Simulation summary

Calculations on Ti_Sc in a sheet of scandium oxide bromide (1 out of 8) with HSE yield an ionization energy of 6.6 eV. With HSE, we obtain for the (110) face of Li₂CaI₄ [No. 12] (8.6-Å-thick slab) an ionization energy of 7.2 eV. With r²SCAN, we obtain for the (010) surface of In4GaAs4Sb [Cm] (8.6 Å film) an ionization energy of 5.1 eV. Calculations on a (001) surface slab of sodium monophosphide (thickness ≈ 10 Å) with TASK yield an ionization energy of 2.2 eV. With r2SCAN+rVV10+SOC, we obtain for a nanosheet of PbAt₂ [No. 166] (1L) an ionization energy of 5.4 eV. Calculations on the (001) surface of Y2SnTe4 [C2/m] (13.5 Å film) with r2SCAN+D3(BJ)-ATM yield an ionization energy of 5.2 eV. With TASK, we obtain for the (110) face of PbCO₂Cl [No. 12] (16.6-Å-thick slab) an ionization energy of 6.7 eV. Calculations on the (110) face of lithium metagallate [No. 122] (9.5-Å-thick slab) with GGA-PBEsol yield an ionization energy of 6.3 eV. With DFT-LDA, we obtain for the (010) face of CsHgBrI₂ [No. 11] (10.1-Å-thick slab) an ionization energy of 6.2 eV. Calculations on the (010) face of SnBiSe₃ [No. 11] (4.0-Å-thick slab) with GGA-PBEsol yield an ionization energy of 4.7 eV. With r2SCAN+D3(BJ)-ATM, we obtain for the (010) face of InGaSe₃ [No. 9] (6.0-Å-thick slab) an ionization energy of 6.1 eV. Calculations on the (100) face of AgTlI₂ [No. 140] (4.1-Å-thick slab) with HSE yield an ionization energy of 6.2 eV. Calculations on the (110) face of MgCdTe₂ [No. 26] (4.0-Å-thick slab) with r2SCAN+D4 yield an ionization energy of 5.8 eV. With r2SCAN+D3(BJ)-ATM, we obtain for the (100) face of LiCaBi [No. 62] (3.8-Å-thick slab) an ionization energy of 3.0 eV. With rev-vdW-DF2, we obtain for a nanosheet of hexagonal boron nitride (3L) an ionization energy of 6.0 eV. With r²SCAN, we obtain for O substituting for N in a sheet of AlB2N3 (8.33% O) an ionization energy of 2.2 eV. Calculations on the (100) face of GaAl₄PSb₄ [No. 44] (8.5-Å-thick slab) with DFT-LDA yield an ionization energy of 5.2 eV. With HSE, we obtain for Se_Te× (next to 2 Mo and 1 W) in a sheet of WMo₂Se₃Te₃ (supercell of 27 atoms) (remark: doubtful) an ionization energy of 5.3 eV. Calculations on a nanosheet of AgPbI₃ [No. 36] (1L) with rev-vdW-DF2 yield an ionization energy of 6.3 eV. Calculations on a nanosheet of Ca₂HgI₄ [No. 166] (2L) with HISS+SOC yield an ionization energy of 6.6 eV. With r²SCAN, we obtain for the (11-20) face of BeZnTe₂ [No. 156] (8.2-Å-thick slab) an ionization energy of 5.6 eV. Calculations on the (001) surface of LaSe2 [P21/c] (8.4 Å film) with r²SCAN yield an ionization energy of 5.4 eV. Calculations on the (11-20) surface of KZnP [P-6m2] (6.0 Å film) with GGA-PBEsol yield an ionization energy of 3.8 eV. With optB86b-vdW, we obtain for the (010) surface of Al2O3 [C2/c] (8.6 Å film) an ionization energy of 7.2 eV.